First-principles data

Crystal  Symmetry  Case  Method  Remark  Formation energy [eV]
hexagonal CrNiP  P-62m, no. 189  neutral nickel antisite on the chromium site (Ni_Cr), 27-atom supercell, elemental reference states  MACE-MPA-0 (machine-learned potential)  -  0.12
triclinic PbBi3Fe3TiO12  P1, no. 1  neutral lead antisite on the bismuth site (Pb_Bi) (site 2 of 3), 40-atom supercell, elemental reference states  SCAN+rVV10  not the ground state; doubtful: it includes the strain energy of another functional's geometry  0.49
rhombohedral Ba2Pd3In  R-3m, no. 166  neutral palladium vacancy (V_Pd), 24-atom supercell, elemental reference states  TM  doubtful: it includes the strain energy of another functional's geometry  1.36
Sc4AuSeS2  P2/m  neutral Se-on-S antisite (site 1 of 2), 32-atom cell, from the pure elements  PBEsol  -  0.70
cubic Sr6Mg2N  Fm-3m, no. 225  neutral native strontium interstitial (Sr_i), 36-atom supercell, elemental reference states  r2SCAN  -  2.26
Cu2SnCl6  -  neutral tin vacancy (V_Sn) in a sheet, 36-atom supercell, elemental reference states  PBEsol  -  2.86
NbOCl2Br  C2  neutral Nb vacancy, 30-atom cell, from the pure elements  vdW-DF-cx  doubtful: it includes the strain energy of another functional's geometry  10.30
triclinic Ba3MgAg3  P-1, no. 2  neutral magnesium vacancy (V_Mg), 28-atom supercell, elemental reference states  SevenNet-0 (machine-learned potential)  -  0.52
tetragonal TiTaSb  I4/mmm, no. 139  neutral tantalum antisite on the titanium site (Ta_Ti), 30-atom supercell, elemental reference states  r2SCAN+SOC  doubtful: it includes the strain energy of another functional's geometry  1.09
hexagonal Na3Ca3AlSb4  P63mc, no. 186  neutral hydrogen at an interstitial site (H_i), 44-atom supercell, elemental reference states  PBEsol  doubtful  0.97
Mn3Ir  Pm-3m  neutral C interstitial, 32-atom cell, Mn-rich  MACE-MPA-0 (machine-learned potential)  -  0.23
monoclinic CoP2O7  C2, no. 5  neutral oxygen vacancy (V_O) (site 1 of 4), 30-atom supercell, elemental reference states  PBEsol  doubtful  1.70
monoclinic CaAg6Al6  C2/m, no. 12  neutral aluminum vacancy (V_Al) (site 2 of 2), 26-atom supercell, elemental reference states  r2SCAN  -  0.59
Mg2NiAl3  P63/mmc  neutral Ni vacancy, 36-atom cell, from the pure elements  MACE-MPA-0 (machine-learned potential)  -  2.09
hexagonal Hf5Pt3  P63/mcm, no. 193  neutral platinum vacancy (V_Pt), Pt-rich limit, 32-atom supercell  HSE06  doubtful: it includes the strain energy of another functional's geometry  4.59
Ca5Bi3O12  P-62m  neutral Bi interstitial, 40-atom cell, from the pure elements  r2SCAN+D3(BJ)+SOC  -  0.33
hexagonal YNiP  P63/mmc, no. 194  neutral yttrium antisite on the nickel site (Y_Ni), 36-atom supercell, elemental reference states  PBEsol  -  3.49
Zr2Ti6Si7Ge  Cm  neutral Zr vacancy, 32-atom cell, from the pure elements  PET-OMat-S (machine-learned potential)  -  3.30
Ba2TiTaO6  Fm-3m  neutral Ba vacancy, 40-atom cell, from the pure elements  MACE-MPA-0 (machine-learned potential)  -  2.06
monoclinic Pb2CoTeO6  C2/m, no. 12  neutral oxygen vacancy (V_O) (site 1 of 2), 30-atom supercell, elemental reference states  HSE06  -  2.50
orthorhombic IrPdGe2  Pmn21, no. 31  neutral boron at an interstitial site (B_i), 32-atom supercell, elemental reference states  optPBE-vdW  doubtful: it includes the strain energy of another functional's geometry  2.28
trigonal MoVTe4  P-3m1, no. 164  neutral tellurium vacancy (Vac_Te) (site 4 of 4), 36-atom supercell, elemental reference states  PET-OMat-S (machine-learned potential)  doubtful: it includes the strain energy of another functional's geometry  2.06
trigonal Y3PtAu2In3  P31m, no. 157  neutral yttrium antisite on the indium site (Y_In), 27-atom supercell, elemental reference states  SevenNet-0 (machine-learned potential)  -  0.10
tetragonal La2RuIrP2O2  P-4m2, no. 115  neutral phosphorus antisite on the iridium site (P_Ir), 32-atom supercell, elemental reference states  HSE06  doubtful: it includes the strain energy of another functional's geometry  3.49